Simulation summary

bare Ge(100), with buckled dimers (p(2×2)), C atom (bonded to H, 2 C and Ru; one of 9 alike) of intact adsorbed RuCp2, coverage 0.78 per nm² by r2SCAN ΔSCF on r2SCAN+rVV10 geometries (remark: not checked against measurements; partly dissociated, with a bond stretched by over 18%) -> core-level C 1s binding-energy shift (relative to C bonded to H, 2 C and Ru in gaseous RuCp2) -0.39 eV, initial-state part of the C 1s shift (relative to C bonded to H, 2 C and Ru in gaseous RuCp2) 1.36 eV, final-state (screening) part of the C 1s shift (relative to C bonded to H, 2 C and Ru in gaseous RuCp2) -1.75 eV
bare anatase TiO2(101), C atom (bonded to 2 C and F; one of 2 alike) of intact adsorbed hexafluorobutadiene, coverage 0.86 per nm² by PBEsol ΔSCF on r2SCAN+rVV10 geometries (remark: not checked against measurements; at best metastable, as a reacted form is lower) -> core-level C 1s binding-energy shift (relative to C bonded to 2 C and F in gaseous C4F6) -0.71 eV
amorphous SiO2 with 4.1 OH per nm², C atom (in C7H9O2Si; bonded to 3 H and O) of the adsorbed product of the step O-SiPh(OMe)2* + H2O → O-SiPh(OH)(OMe)* + MeOH (earlier: SiPh(OMe)3 binds at O-H and loses OMe as MeOH), coverage 0.69 per nm² by r2SCAN ΔSCF on r2SCAN+rVV10 geometries (remark: not checked against measurements; one small patch, and a learned potential made the glass; the surface is metastable, as it has a lower form; the product may have lower forms) -> core-level C 1s binding-energy shift (relative to C bonded to 3 H and O in gaseous SiPh(OMe)3) 0.32 eV
hydrogen-free diamond(100) (2×1) symmetric-dimer surface, C atom (bonded to H, N and C) of intact adsorbed pyridine, coverage 0.99 per nm² by HSE06 ΔSCF on r2SCAN+rVV10 geometries (remark: not checked against measurements) -> core-level C 1s binding-energy shift (relative to C bonded to H, N and C in gaseous pyridine) -0.27 eV
β-Si3N4(10-10) termination carrying 4.5 NH2 + 4.5 NH per nm², C atom (bonded to 3 H and Al; C-Al 1.98 Å) of intact adsorbed AlMe2Cl, coverage 0.76 per nm² by HSE06 ΔSCF on r2SCAN+rVV10 geometries (remark: not checked against measurements) -> core-level C 1s binding-energy shift (relative to C bonded to 3 H and Al in gaseous AlMe2Cl) -2.15 eV
hydroxylated α-Al2O3(0001) slab carrying 15.3 bridging OH groups per square nanometer of surface, C atom (in a molecule with no bond to the surface; bonded to 3 H and N; one of 6 alike) of intact adsorbed ZrCp(NMe2)3, coverage 0.73 per nm² by HSE06 ΔSCF on r2SCAN+rVV10 geometries (remark: not checked against measurements) -> core-level C 1s binding-energy shift (relative to C bonded to 3 H and N in gaseous ZrCp(NMe2)3) -1.23 eV
adsorbate-free Si(100) with buckled Si-Si dimers in a p(2×2) arrangement, C atom (in C6H16NSi; bonded to 3 H and C; one of 4 alike) of reacted SiH3(NiPr2) (split into C6H16NSi (on Si) and H (on Si)), coverage 0.85 per nm² by r2SCAN ΔSCF on r2SCAN+rVV10 geometries (remark: not checked against measurements; other products may be lower) -> core-level C 1s binding-energy shift (relative to C bonded to 3 H and C in gaseous SiH3(NiPr2)) 0.22 eV
SiO2 on the polar faces of 4H-SiC, C atom (bonded to 1 H at 1.09 Å and 3 Si at 1.85 to 1.86 Å; bonded to the added H; 3.9 Å into the 4H-SiC from the interface at the Si face (0001) of 4H-SiC) at a Si vacancy with added 2 H (charge -1; spin moment 1 μB; 3.4 Å into the 4H-SiC from the interface at the Si face (0001) of 4H-SiC) in a stack by PBEsol ΔSCF on HSE06 geometries (remark: atoms' shifts narrowly missed their lab check; one small model of the interface; the mean of any spin-split line) -> core-level C 1s binding-energy shift (relative to the mean line inside the 4H-SiC without the defect) -0.56 eV